Calculated properties

crystal; space group; theory; remark; E_mix (ref. CaAl2Te4 and CaGa2Te4, both Cccm) [meV per atom]
CaAlGaTe4; Ama2; PBEsol+D3; doubtful: it includes the strain energy of another functional's geometry; 1.094
Ca2AlGa3Te8; Pm; hybrid DFT (HSE06); doubtful: it includes the strain energy of another functional's geometry; 0.387